Formula & Symmetry & System & Theory & Remark & Result \\
\hline
BaZn(CO₃)₂ & R3̄ & hole carriers & HSE06 with spin–orbit coupling & The holes are so heavy that they may hop rather than move in bands, which the calculation assumes & Seebeck coefficient at 900 K and a carrier concentration of 1e+18 cm⁻³ 906 uV/K; Seebeck coefficient at 900 K and a carrier concentration of 1e+19 cm⁻³ 708 uV/K; Seebeck coefficient at 900 K and a carrier concentration of 1e+20 cm⁻³ 509 uV/K; Seebeck coefficient at 900 K and a carrier concentration of 1e+21 cm⁻³ 310 uV/K \\
Zn4MnSe4S & Imm2 & - & r2SCAN and PBEsol+U & - & elastic modulus c11 108 GPa; elastic modulus c12 32.3 GPa; elastic modulus c13 53.8 GPa; elastic modulus c22 107 GPa; elastic modulus c23 53.5 GPa; elastic modulus c33 87.7 GPa \\
Sr₂P₂S₆ & P2₁/c & P 2p core level, reference: CoP, in space group 62 & r2SCAN meta-GGA & - & binding energy below the valence band edge 130.32 eV; core-level shift (CLS) 0.82 eV; initial-state contribution to the core-level shift -0.38 eV; final-state contribution to the core-level shift 1.20 eV \\
Ba3Se2S & Immm & electrons & HSE06 with spin–orbit coupling & - & maximum PF/τ at 300 K 10 ×10¹⁰ W/(m K² s); maximum PF/τ at 600 K 27 ×10¹⁰ W/(m K² s); maximum PF/τ at 900 K 49 ×10¹⁰ W/(m K² s) \\
CoPtF₆ & R3̄ & - & r2SCAN+U & without LO-TO splitting & highest optical phonon frequency at Γ 593 cm^-1 \\
La₂GeI₂ & P3̄m1 & mobile electrons & HSE06 with spin–orbit coupling & - & Seebeck coefficient at 300 K and a carrier concentration of 1e+18 cm⁻³ -506 uV/K; Seebeck coefficient at 300 K and a carrier concentration of 1e+19 cm⁻³ -310 uV/K; Seebeck coefficient at 300 K and a carrier concentration of 1e+20 cm⁻³ -137 uV/K; Seebeck coefficient at 300 K and a carrier concentration of 1e+21 cm⁻³ -31 uV/K \\
BiAlRhO6 & P-31c & - & r2SCAN meta-GGA & without LO-TO splitting & highest optical phonon frequency at Γ 628 cm^-1 \\
CeSe₂S & P2₁/m & 600 K & r2SCAN+rVV10 & - & wavenumber below which modes carry 50% of the heat in a polycrystal with 100 nm grains 42 cm^-1; wavenumber below which modes carry 90% of the heat in a polycrystal with 100 nm grains 137 cm^-1 \\
TlGaI₄ & P2₁/c & - & r2SCAN+rVV10 & - & Tl-projected mean phonon frequency 36 cm^-1; Ga-projected mean phonon frequency 172 cm^-1; I-projected mean phonon frequency 73 cm^-1 \\
CrV3Se6 & P-1 & - & r2SCAN meta-GGA & - & Cr-projected mean phonon frequency 187 cm^-1; V-projected mean phonon frequency 181 cm^-1; Se-projected mean phonon frequency 149 cm^-1 \\
Y₄Ag₃Al & P4/mmm & - & r2SCAN meta-GGA & - & room-temperature resistivity 42.0 uOhm cm \\
Cu₃Mo₂O₈(OH)₂ & P1̄ & 300 K & r2SCAN meta-GGA & - & cubic-to-harmonic force ratio in percent at classical thermal displacements 17; Γ_4ph as a percentage of Γ_total for heat-carrying phonons 22; tunnelling contribution as a percentage of thermal conductivity 18 \\